Simulation summary

InScAlGaO₆ in R3 was studied in r2SCAN (remark: doubtful: it includes the strain energy of another functional's geometry), where its ΔH_mix relative to InAlGa₂O₆ (R3) and InSc₂AlO₆ (R3) equals -2.272 meV/atom.